DFT results

At the DFT-LDA level, Ag<sub>4</sub>Sb<sub>3</sub>AsSe<sub>4</sub> (Pm) shows a DOS near E<sub>F</sub> (about ±0.4 eV) of 0.108 states/eV per atom.